Computed values

formula & space group & case & theory & remark & computed E$_{g}$ (direct) [eV] \\
\hline
CaAs2O6 & C2/m & - & DD-RSH-CAM+SOC & - & 7.350 \\
Ca3As2P & P-62m & +1.5% uniaxial strain along [0001] & EV93 & doubtful: the gap is so narrow that the bands may be crossed or inverted & 1.152 \\